We ran HSE06 on orthorhombic RbK₂AgF₄ (space group No. 63) and found that its computed minimum vertical gap between the valence and conduction bands is 4.57 eV and its computed fundamental gap including spin–orbit effects is 4.49 eV.
When C<sub>7</sub>H<sub>8</sub>Br<sub>2</sub>Pd (space group Pnma) is calculated with HSE06, the computed minimum vertical gap between the valence and conduction bands is 3.16 eV and the computed fundamental gap including spin–orbit effects is 3.07 eV.